Simulation summary

AuCuSe2 [C2/m]
functional: r2SCAN+rVV10
Cu 3d PDOS at EF (states/eV/Cu atom): 0.098
Au 5d PDOS at EF (states/eV/Au atom): 0.094
Se 4p PDOS at EF (states/eV/Se atom): 0.29

VCoNiAl [F-43m]
functional: r2SCAN meta-GGA
plasma frequency: 3.32 eV
RMS Fermi velocity: 2.44 ×10⁵ m/s
ρ0 × λ: 12.7 ×10⁻¹⁶ Ω m²
degree of spin polarization of the current: 100 %

GaLaCaGe [Amm2]
functional: r2SCAN meta-GGA
unscreened Drude plasma energy: 2.31 eV
minimum unscreened plasma energy over polarizations: 2.09 eV
lowest-energy plasmon: 13.10 eV
total solar absorptance of an opaque surface: 53 %
luminous transmittance of a 10 nm thick film: 28 %
hyperbolic bandwidth: 0.00 eV

Co2TeSe3 [C2/m]
functional: r2SCAN+rVV10
distance between the nearest cobalt and selenium atoms: 2.34 Å
distance between the nearest cobalt and tellurium atoms: 2.51 Å

Zr5S8 [R-3m]
functional: r2SCAN meta-GGA
wavelength of the dip in R(λ): 610 nm
minimum reflectance of the dip: 13 %

Sc6Ru5 [Immm]
functional: r2SCAN meta-GGA
formation enthalpy: -0.50 eV per atom

Cu4Sr3KCl12 [R32]
functional: r2SCAN+U+rVV10
distance between the nearest copper and chlorine atoms: 2.19 Å
distance between the nearest strontium and chlorine atoms: 2.83 Å
distance between the nearest potassium and chlorine atoms: 3.21 Å

Sn3Ir2Ti3 [P-62m]
functional: r2SCAN meta-GGA
magnetisation μ0M: 0.030 T
spin polarization ratio at the Fermi level: 9 %

AcCeRb2Te4 [P2/m]
functional: r2SCAN+rVV10
volume: 41.4 Å³/atom

YCu3Zn [I4mm]
functional: r2SCAN meta-GGA
unscreened Drude plasma energy: 5.98 eV
minimum unscreened plasma energy over polarizations: 5.55 eV
lowest-energy plasmon: 12.21 eV
−ε′/ε″ (633 nm): 1.6
total solar absorptance of an opaque surface: 25 %
luminous transmittance of a 10 nm thick film: 43 %

VCdO3 [Pnma]
functional: r2SCAN+U
C11: 136 GPa
C12: 102 GPa
C13: 58.9 GPa
C22: 188 GPa
C23: 73.4 GPa
C33: 108 GPa

SnAl2Zn2 [I4/mmm]
functional: r2SCAN meta-GGA
mean Zn Bader volume: 19.9 Å³
mean Al Bader volume: 13.8 Å³
mean Sn Bader volume: 25.1 Å³

CuMgSi2P4 [I-4]
functional: HSE06 hybrid DFT
size of the largest magnetic moment inside any copper atomic sphere: 0.26 Bohr magnetons

Fr2KScCl6 [Fm-3m]
functional: r2SCAN+rVV10
distance between the nearest scandium and chlorine atoms: 2.48 Å
distance between the nearest potassium and chlorine atoms: 2.95 Å
distance between the nearest francium and chlorine atoms: 3.84 Å

LiCuO [I4/mmm]
functional: r2SCAN meta-GGA
shear modulus: 35.7 GPa
Young's modulus E: 93.2 GPa
Poisson's ratio ν: 0.31
ρ: 4.26 g cm⁻³
K: 77.7 GPa
universal anisotropy: 0.98

Y3Mg2Au3In [Amm2]
functional: r2SCAN meta-GGA
volume: 22.7 Å³/atom

Al3Pt5 [Pbam]
functional: r2SCAN meta-GGA
Fermi-level density of states g(EF) in the presence of SOC: 0.30 per eV per atom
cohesion energy calculated with SO coupling: 5.49 eV per atom

NiTlNaCl6 [P-31c]
functional: r2SCAN+U+rVV10
formation enthalpy: -1.19 eV per atom

VHBrCl6 [P1]
functional: r2SCAN+rVV10
number of electrons in occupied 3p states per Cl atom: 5.3
occupied Cl 3p band center relative to the valence band maximum: -3.06 eV

Ti4GeSi [P4/mcc]
functional: r2SCAN meta-GGA
unscreened Drude plasma energy: 3.10 eV
minimum unscreened plasma energy over polarizations: 2.48 eV
lowest-energy plasmon: 18.12 eV
total solar absorptance of an opaque surface: 44 %
luminous transmittance of a 10 nm thick film: 25 %
hyperbolic bandwidth: 0.00 eV

In3PtY8 [P63mc]
functional: r2SCAN meta-GGA
density of states at the Fermi level: 0.49 per eV per atom

CoTaTi4 [Cmmm]
functional: r2SCAN meta-GGA
mean Bader effective charge QB of Ti: 0.43 e
mean Bader effective charge QB of Ta: -0.40 e
mean Bader effective charge QB of Co: -1.32 e

Bi2Pd4Ba3 [C2/m]
functional: r2SCAN+rVV10
average interband ε₂ between 800 and 2500 nm: 17

LaBa3O4 [C2/m]
functional: r2SCAN meta-GGA
density of states at the Fermi level: 0.23 per eV per atom